[PBEsol on HSE06 bands + SOC] MgZn2O3 (space group I-4m2): directionally averaged electron mobility at 300 K = 211.3 cm2/V·s, in-plane (basal) electron mobility at 300 K = 210.2 cm2/V·s, electron mobility (∥ c, 300 K) = 213.5 cm2/V·s, μ_e along the stress axis at 300 K = 213.5 cm2/V·s, average electron mobility perpendicular to the stress at 300 K = 210.2 cm2/V·s
[PBEsol on HSE06 bands + SOC] BN (space group P-6m2), at 6 GPa: directionally averaged electron mobility at 300 K = 96.52 cm2/V·s, in-plane (basal) electron mobility at 300 K = 126.0 cm2/V·s, electron mobility (∥ c, 300 K) = 37.65 cm2/V·s, p-type carrier mobility at 300 K (orientational average) = 68.61 cm2/V·s, basal-plane hole mobility at 300 K = 94.09 cm2/V·s, μ_h (∥ c, 300 K) = 17.67 cm2/V·s [measured: BN (cubic, F-43m): hole mobility 500 cm²/(V s) (300 K, p-type, acceptor concentration 5e18 cm-3); BN (cubic, F-43m) at ambient pressure: hole mobility 500 cm²/(V s) (300 K); BN (zincblende, F-43m): electron mobility 200 cm²/(V s) (n-type, highest achieved, donor density 6e16 cm-3)]
[PBEsol on HSE06 bands + SOC] antifluorite lithium sulphide (space group Fm-3m, No. 225), [110]–[001] shear strain: +4.5%: directionally averaged electron mobility at 300 K = 127.9 cm2/V·s
[PBEsol on HSE06 bands + SOC] HfSiC2 (space group P-4m2, No. 115), +1.5% (001) biaxial strain: directionally averaged electron mobility at 300 K = 478.1 cm2/V·s, mean μ_e in the strained plane at 300 K = 603.8 cm2/V·s, cross-plane electron mobility (normal to the strained plane, 300 K) = 226.6 cm2/V·s, p-type carrier mobility at 300 K (orientational average) = 253.6 cm2/V·s, average hole mobility in the strained plane at 300 K = 162.6 cm2/V·s, 300 K hole mobility in the direction normal to the strained plane = 435.4 cm2/V·s
[PBEsol on HSE06 bands + SOC] cubic cadmium(II) selenide (space group F-43m, No. 216), -1% (001) biaxial strain: directionally averaged electron mobility at 300 K = 766.8 cm2/V·s, mean μ_e in the strained plane at 300 K = 765.4 cm2/V·s, cross-plane electron mobility (normal to the strained plane, 300 K) = 769.7 cm2/V·s, p-type carrier mobility at 300 K (orientational average) = 55.73 cm2/V·s, average hole mobility in the strained plane at 300 K = 59.65 cm2/V·s, 300 K hole mobility in the direction normal to the strained plane = 47.88 cm2/V·s [measured: unstrained CdSe (zincblende, F-43m): hole mobility 10 cm²/(V s) (intrinsic); unstrained CdSe (β, F-43m): electron mobility 500 cm²/(V s) (single crystal, 300 K, largest measured, nearly pure)]
[PBEsol on HSE06 bands + SOC] HfPtSi (space group F-43m, No. 216): directionally averaged electron mobility at 300 K = 56.76 cm2/V·s, mean μ_e in the strained plane at 300 K = 56.76 cm2/V·s, cross-plane electron mobility (normal to the strained plane, 300 K) = 56.76 cm2/V·s, p-type carrier mobility at 300 K (orientational average) = 126.3 cm2/V·s, average hole mobility in the strained plane at 300 K = 126.3 cm2/V·s, 300 K hole mobility in the direction normal to the strained plane = 126.3 cm2/V·s
[PBEsol on HSE06 bands + SOC] BeZnSeTe (space group P3m1, No. 156): directionally averaged electron mobility at 300 K = 792.8 cm2/V·s, in-plane (basal) electron mobility at 300 K = 780.8 cm2/V·s, electron mobility (∥ c, 300 K) = 816.8 cm2/V·s, mean μ_e in the strained plane at 300 K = 780.8 cm2/V·s, cross-plane electron mobility (normal to the strained plane, 300 K) = 816.8 cm2/V·s, p-type carrier mobility at 300 K (orientational average) = 215.7 cm2/V·s
[PBEsol on HSE06 bands + SOC] rock-salt SrTe (space group Fm-3m), at 2 GPa: directionally averaged electron mobility at 300 K = 88.86 cm2/V·s, p-type carrier mobility at 300 K (orientational average) = 69.43 cm2/V·s
[PBEsol on HSE06 bands + SOC] AlBNP (space group P3m1, No. 156), -1.5% uniaxial deformation along [1-100]: directionally averaged electron mobility at 300 K = 359.1 cm2/V·s, μ_e along the stress axis at 300 K = 295.8 cm2/V·s, average electron mobility perpendicular to the stress at 300 K = 390.7 cm2/V·s, p-type carrier mobility at 300 K (orientational average) = 263.7 cm2/V·s, 300 K mobility of holes in the loading direction = 494.2 cm2/V·s, average hole mobility perpendicular to the stress at 300 K = 148.4 cm2/V·s
[PBEsol on HSE06 bands + SOC] 2H-SnS2 (space group P-3m1), +1% biaxial strain in the (0001) plane: directionally averaged electron mobility at 300 K = 73.63 cm2/V·s, mean μ_e in the strained plane at 300 K = 77.40 cm2/V·s, cross-plane electron mobility (normal to the strained plane, 300 K) = 66.08 cm2/V·s, p-type carrier mobility at 300 K (orientational average) = 19.68 cm2/V·s, average hole mobility in the strained plane at 300 K = 5.987 cm2/V·s, 300 K hole mobility in the direction normal to the strained plane = 47.05 cm2/V·s [measured: SnS2 (P-3m1): electron mobility 46 cm²/(V s) (single crystal, 298 K, n-type, vapor transport, annealed 500 C in <1 atm sulfur)]
[PBEsol on HSE06 bands + SOC] MoSi2-type OsAl2, -0.5% (110) biaxial strain: directionally averaged electron mobility at 300 K = 111.1 cm2/V·s, mean μ_e in the strained plane at 300 K = 115.3 cm2/V·s, cross-plane electron mobility (normal to the strained plane, 300 K) = 102.9 cm2/V·s
[PBEsol on HSE06 bands + SOC] GaBP2 (space group P-4m2, No. 115), +2% (001) biaxial strain (remark: doubtful): directionally averaged electron mobility at 300 K = 345.1 cm2/V·s, mean μ_e in the strained plane at 300 K = 438.7 cm2/V·s, cross-plane electron mobility (normal to the strained plane, 300 K) = 157.8 cm2/V·s, 300 K hole mobility in the direction normal to the strained plane = 670.9 cm2/V·s
[PBEsol on HSE06 bands + SOC] Sc2AlN3 (space group P3m1): directionally averaged electron mobility at 300 K = 27.32 cm2/V·s, in-plane (basal) electron mobility at 300 K = 21.26 cm2/V·s, electron mobility (∥ c, 300 K) = 39.43 cm2/V·s
[PBEsol on HSE06 bands + SOC] Sc2GaAlN4 (space group R3m): directionally averaged electron mobility at 300 K = 279.9 cm2/V·s, in-plane (basal) electron mobility at 300 K = 304.9 cm2/V·s, electron mobility (∥ c, 300 K) = 230.0 cm2/V·s, p-type carrier mobility at 300 K (orientational average) = 154.8 cm2/V·s, basal-plane hole mobility at 300 K = 61.72 cm2/V·s, μ_h (∥ c, 300 K) = 341.0 cm2/V·s
[PBEsol on HSE06 bands + SOC] gallium(III) arsenide: directionally averaged electron mobility at 300 K = 9020 cm2/V·s, p-type carrier mobility at 300 K (orientational average) = 401.1 cm2/V·s [measured: electron mobility 8500 cm²/(V s) (cubic, 300 K), hole mobility 400 cm²/(V s) (low field)]
[PBEsol on HSE06 bands + SOC] magnesia, -1% (001) biaxial strain: directionally averaged electron mobility at 300 K = 292.2 cm2/V·s, mean μ_e in the strained plane at 300 K = 295.7 cm2/V·s, cross-plane electron mobility (normal to the strained plane, 300 K) = 285.3 cm2/V·s [measured: unstrained MgO (Fm-3m): electron mobility 10 cm²/(V s)]